Calculated properties

TiV4W3 (space group No. 123); r2SCAN meta-GGA; ε_2 at 3 eV excluding the intraband (Drude) term: 20; ε_2 at 5 eV excluding the intraband (Drude) term: 19
Zr3AgO (space group No. 221); r2SCAN meta-GGA; ε_2 at 0.5 eV excluding the intraband (Drude) term: 62; ε_2 at 0.75 eV excluding the intraband (Drude) term: 42; ε_2 at 1 eV excluding the intraband (Drude) term: 29; ε_2 at 1.25 eV excluding the intraband (Drude) term: 25; ε_2 at 1.5 eV excluding the intraband (Drude) term: 22; ε_2 at 2 eV excluding the intraband (Drude) term: 20
TaRuOsAl (space group No. 216); r2SCAN meta-GGA; ε_2 at 3 eV excluding the intraband (Drude) term: 26; ε_2 at 5 eV excluding the intraband (Drude) term: 15
TiTaWRu (space group P4mm); r2SCAN meta-GGA; ε_2 at 3 eV excluding the intraband (Drude) term: 19; ε_2 at 5 eV excluding the intraband (Drude) term: 17
Ca3Au8Bi (space group No. 156); r2SCAN meta-GGA; ε_2 at 3 eV excluding the intraband (Drude) term: 8.5; ε_2 at 5 eV excluding the intraband (Drude) term: 5.8
Sr2PtSi3 (space group No. 191); r2SCAN meta-GGA; ε_2 at 3 eV excluding the intraband (Drude) term: 12; ε_2 at 5 eV excluding the intraband (Drude) term: 5.3
Mg2Ni2Ge (space group No. 71); r2SCAN meta-GGA; ε_2 at 0.5 eV excluding the intraband (Drude) term: 51; ε_2 at 0.75 eV excluding the intraband (Drude) term: 45; ε_2 at 1 eV excluding the intraband (Drude) term: 26; ε_2 at 1.25 eV excluding the intraband (Drude) term: 16; ε_2 at 1.5 eV excluding the intraband (Drude) term: 13; ε_2 at 2 eV excluding the intraband (Drude) term: 11
Ni2Cu3Zn3 (space group P-62m); r2SCAN meta-GGA; ε_2 at 3 eV excluding the intraband (Drude) term: 11; ε_2 at 5 eV excluding the intraband (Drude) term: 6.6
Mg2PdSn2 (space group No. 141); r2SCAN meta-GGA; ε_2 at 3 eV excluding the intraband (Drude) term: 24; ε_2 at 5 eV excluding the intraband (Drude) term: 6.1
Ti3NbIn2C2 (space group No. 156); r2SCAN meta-GGA; ε_2 at 0.5 eV excluding the intraband (Drude) term: 40; ε_2 at 0.75 eV excluding the intraband (Drude) term: 43; ε_2 at 1 eV excluding the intraband (Drude) term: 33; ε_2 at 1.25 eV excluding the intraband (Drude) term: 24; ε_2 at 1.5 eV excluding the intraband (Drude) term: 24; ε_2 at 2 eV excluding the intraband (Drude) term: 20
MgPd5Ga (space group No. 123); r2SCAN meta-GGA; ε_2 at 0.5 eV excluding the intraband (Drude) term: 47; ε_2 at 0.75 eV excluding the intraband (Drude) term: 32; ε_2 at 1 eV excluding the intraband (Drude) term: 23; ε_2 at 1.25 eV excluding the intraband (Drude) term: 22; ε_2 at 1.5 eV excluding the intraband (Drude) term: 22; ε_2 at 2 eV excluding the intraband (Drude) term: 19
Sc3NiAl3Ge2 (space group No. 189); r2SCAN meta-GGA; ε_2 at 3 eV excluding the intraband (Drude) term: 15; ε_2 at 5 eV excluding the intraband (Drude) term: 11